## half-Heusler HfCoSb, (110) surface plane, slab: large
the study of adsorption in HSE06+D4 (starting from r²SCAN+rVV10's structures) results
energy of adsorption of NH<sub>3</sub> from the D4-corrected HSE06 hybrid functional: -1.39 eV

## CrBO3 (R-3c), (10-14) surface, slab: large
the study of adsorption in HSE06+D4 (starting from r²SCAN's structures) results
energy of adsorption of NH<sub>3</sub> from the D4-corrected HSE06 hybrid functional: -1.83 eV

## ordered In<sub>1.5</sub>Ga<sub>0.5</sub>O<sub>3</sub> (Ia-3, #206), (111) surface plane, slab: large
the study of adsorption in HSE06+D4 (starting from r²SCAN's structures) results
energy of adsorption of NH<sub>3</sub> from the D4-corrected HSE06 hybrid functional: -1.04 eV

## Bi<sub>12</sub>MnO<sub>20</sub> (I222, #23), (110) surface plane, slab: large
the study of adsorption in HSE06+D4 (starting from r²SCAN's structures) results
energy of adsorption of NH<sub>3</sub> from the D4-corrected HSE06 hybrid functional: -0.70 eV